Formula; Symmetry; Case; experiment; Functional; Remark; Result
Ca2HfMnBi4; P-4m2, #115; +1.5% biaxial strain in the (001) plane; -; PBEsol; -; "density of states within about 0.2 eV of the Fermi energy 0.518 states/eV per atom; spin polarization around the Fermi energy -54.57 %; maximum local spin moment 3.442 μ_B; energy difference ΔE with respect to the unstrained lattice 3.198 meV per atom; average in-plane stress (σxx + σyy)/2 (tensile > 0) 1.224 GPa"
ordered Sn0.75Si0.25O2; Cmmm, #65; +3% biaxial strain in the (100) plane, other dimensions held; -; GLLB-SC; -; directionally averaged hole effective mass (harmonic mean) 1.776 m0
ordered Hf0.5Ti0.5S2; P-3m1, #164; +2% biaxial strain in the (0001) plane, other dimensions held; -; PBE+D3(BJ); -; "nearest-neighbor distance averaged over all atoms 2.497 Å; d_min(S–first shell) 2.460 Å; longest S–X distance (X = first-shell neighbor) 2.535 Å"
periclase (MgO); -; +3% uniaxial strain along [111]; "unstrained MgO (face-centered cubic, Fm-3m): a = 4.21 Å (single crystal); unstrained MgO (periclase, Fm-3m): density 3.58 g/cm³ (298 K)"; PBEsol; -; "a-axis length 4.241 Å; ρ_calc 3.511 g/cc; nearest-neighbor distance averaged over all atoms 2.121 Å; d_min(Mg–first shell) 2.121 Å; longest Mg–X distance (X = first-shell neighbor) 2.121 Å; strain averaged over the two transverse directions -0.389 %"
Hf3NbO8; P-4m2, #115; -; -; PBEsol; -; "ρ_calc 9.763 g/cc; nearest-neighbor distance averaged over all atoms 2.055 Å; a-axis length 3.553 Å; c 10.19 Å; avg. NN distance at the Nb site (4 neighbors) 2.039 Å"
TaW3C2; P6_3/mmc, #194; at 8 GPa; -; PBEsol; -; volume strain εV -2.465 %
Hg2B; P4_2/mnm, #136; -; -; PBEsol; -; density of states within about 0.2 eV of the Fermi energy 0.346 states/eV per atom
Mn3Pt; P6_3/mmc, #194; +1.5% uniaxial strain along [1-100]; -; PET-OMat-S (machine-learned potential); -; "energy difference ΔE with respect to the unstrained lattice 1.146 meV per atom; σ (uniaxial, tension positive) 2.642 GPa"
LiAu6Cd; P4/mmm; -; -; PBEsol; -; volume 17 Å3/atom
ordered TaSi0.5Ge0.5; Immm, #71; -; -; AM05; -; "density of states within about 0.2 eV of the Fermi energy 0.454 states/eV per atom; avg. Fermi velocity vF 7.004 10⁵ m/s"
ordered Al0.75In0.25N; Pm-3m, #221; at 6 GPa; -; PBEsol+D3(BJ); doubtful; directionally averaged hole effective mass (harmonic mean) 0.389 m0
Ta4VC5; R-3m; -1% biaxial strain in the (0001) plane; -; PET-OMat-S (machine-learned potential); -; "energy difference ΔE with respect to the unstrained lattice 3.899 meV per atom; average in-plane stress (σxx + σyy)/2 (tensile > 0) -5.838 GPa"